## bare monoclinic HfO2(-111), one impact of a neutral 25 eV Ar atom, incident along the normal, on a line that passes 0.83 Å from O 1.0 Å below the top and 1.46 Å from Hf 1.5 Å below the top, slab at 0 K, at the moment of the greatest force on the projectile
DFT-r2SCAN results
remark: not checked against measurements; one trajectory, not a mean
P.E. w.r.t. the resting slab and a non-interacting projectile: 14.16 eV

## clean W(100), one impact of a neutral 15 eV He atom, incident along the normal, on a line that passes 0.55 Å from W at the top and 1.49 Å from W 1.5 Å below the top, slab at 0 K, at the moment of the greatest force on the projectile
RPBE on r2SCAN geometries results
remark: not checked against measurements; one trajectory, not a mean
P.E. w.r.t. the resting slab and a non-interacting projectile: 12.29 eV